Calculated properties

Compound & Theory & Remark & Gate dielectric density [g/cm3] & Optical dielectric constant of the insulator \\
\hline
amorphous Al0.8B0.2O0.91N0.39 on GaN & r2SCAN & a learned potential made the glass & 2.71 & 2.94 \\